At the r2SCAN level, a neutral Zn-site vacancy in GaZn2Y3 (P4/mmm) (24-atom supercell) shows an electronic density of states near the Fermi level (within about 0.4 eV) of 0.742 states/eV per atom.
According to r2SCAN+SOC, a (110) slab of Mo8Ta (I4/mmm) (film 6.7 angstroms in thickness) has an electronic density of states near the Fermi level (within about 0.2 eV) of 0.909 states/eV per atom.
According to r2SCAN, the (11-20) surface of Ba2AgCu (R3m) (4.6 Å film) has a mean distance to the closest neighbouring atom of 2.880 Å, a geometric slab thickness excluding atomic radii of 2.491 Å and a minimum atomic pair distance r_min of 2.570 Å.
According to r2SCAN+rVV10, YScZnIn (F-43m) has an E_f of -0.5 eV atom⁻¹.
According to PBEsol, a neutral Ca vacancy in Ca2TiVO6 (C2/m) (40-atom cell, from the pure elements) (remark: doubtful) has an E_form of 5.0 eV.
According to LDA, a (001) film of YIr4Ga6 (about 9 Å thick (on the ordered crystal's own axes)) has an electronic density of states near the Fermi level (within about 0.2 eV) of 0.530 states/eV per atom.
At the LDA level, Ga2AlZn3Au3Ti3 (P-1) shows an E_f of -0.5 eV atom⁻¹.
According to HSE06, a (100) slab of SnIrBaGe (P4/nmm) (film 10.5 angstroms in thickness) (remark: doubtful: it includes the strain energy of another functional's geometry) has a specific surface energy of 0.7 J m⁻².
According to HSE03+SOC, the (100) surface of YZrBi (I4/mmm) (6.4 Å film) (remark: doubtful) has an electronic density of states near the Fermi level (within about 0.2 eV) of 1.177 states/eV per atom.
At the HSE06 level, a (11-20) slab of La2SbSe (R-3m) (film 4.4 angstroms in thickness) (remark: doubtful: it includes the strain energy of another functional's geometry) shows a specific surface energy of 0.8 J m⁻².
At the r2SCAN level, SnOsNbLi (F-43m) shows a lattice parameter a of 6.330 Å, a ρ_calc of 10.70 g/cm3, a mean distance to the closest neighbouring atom of 2.741 Å and a minimum atomic pair distance r_min of 2.741 Å.
According to TASK, Bi substituting for Te in CsLaTe2 (P63/mmc) (6.25% Bi) has a total magnetic moment per cell of 1 μ_B and a max. atomic spin moment m_s of 0.349 μ_B.
At the HSE06 level, the (100) surface of Nb2W6Mo3 (C2/m) (14.2 Å film) shows a calculated electronic band gap of 0.0 eV.
According to SOGGA, the (110) surface of BaSr2Zn (P4/mmm) (11.2 Å film) has a workfunction of 2.5 eV.
At the PET-OMAD-S (machine-learned potential) level, Al2Ga2AgCu3Te8 (C2) shows a shear modulus (VRH average) of 19.93 GPa, an E_Hill of 52.98 GPa, a highest zone-center phonon frequency of the computed cell of 310.6 cm-1, an enthalpy of mixing ΔH_mix from the I-42m end members Cu2GaAlTe4 and Ag2GaAlTe4 of 3.509 meV/atom, a Hill-averaged Poisson ratio of 0.329 and a longitudinal acoustic velocity (polycrystalline average) of 3.717 km s⁻¹.
According to WC, K2SBr5Cl (I4mm) has a CBM effective mass of 0.32 m₀.
According to r2SCAN, CoMn28 (I-43m) (remark: doubtful) has an electronic density of states near the Fermi level (within about 0.4 eV) of 0.816 states/eV per atom, a spin polarization near E_F of 3.52 % and a max. atomic spin moment m_s of 3.883 μ_B.
According to SCAN+rVV10, a Ta atom occupying a Sr lattice site in tetragonal HfSrO3 (site fraction 1/8) has a total magnetic moment per cell of 3 μ_B and a max. atomic spin moment m_s of 1.824 μ_B.
According to vdW-DF3-opt2, Se substituting for O (next to 1 Mo) in VMoO5 (Cm) (1 in 20) has an electronic density of states near the Fermi level (within about 0.4 eV) of 0.336 states/eV per atom.
At the LDA level, Zr6Ru2LiZn3 (I4mm) shows an electronic density of states near the Fermi level (within about 0.4 eV) of 0.654 states/eV per atom.
At the HSE12 level, a Ba atom occupying a Sr lattice site in CrB-type SrGe (site fraction 1/16) shows an electronic density of states near the Fermi level (within about 0.4 eV) of 0.246 states/eV per atom.
According to r2SCAN, Os substituting for Ir in HfFeIrGa (F-43m) (1 in 8) has a calculated electronic gap between occupied and empty levels of 0.000 eV.
At the r2SCAN level, a (110) slab of CuPd2Ta (P4/mmm) (film 4.0 angstroms in thickness) shows a specific surface energy of 2.1 J m⁻².
At the MS1 level, the (100) surface of WRh2Cu (I4/mmm) (9.6 Å film) shows an electronic density of states near the Fermi level (within about 0.2 eV) of 0.838 states/eV per atom.